Simulation summary

With rigid-ion Morse (force field), we obtain for the barium strontium oxide BaSr2O3 (P-3m1) (P3m1-ordered, unlike-pair fraction 17%) an energy relative to the P-3m1 order with 33% unlike pairs of 1.106 meV/atom.
With DFT (r2SCAN), we obtain for the gallium aluminum antimonide Ga2AlSb3 (C2/m) (+1% isotropic strain within the (001) plane) a density of states within about 0.2 eV of the Fermi level of 0.330 states/eV per atom, an energy relative to the unstrained cell of 1.682 meV/atom and a mean in-plane stress, positive in tension of 1.163 GPa.
With DFT-PBEsol, we obtain for Sc8O8STe3 (P4/mmm) a volume of 15 Å³ per atom.
With DFT-PBEsol, we obtain for the cadmium zinc sulfide CdZnS2 (P63mc) (+2% isotropic strain within the (10-10) plane) a mean electron effective mass of 0.13 electron masses.